First-principles data

Q: What does DFT-PBEsol give for a neutral Ge monovacancy (site 6 of 6) in monoclinic SnGe6STe6 (space group Cm, monoclinic) (42-atom cell)?
A: The computed maximum gap around the Fermi energy is 0.304 eV and the computed energy separation between the highest filled and lowest empty states is 0.000 eV.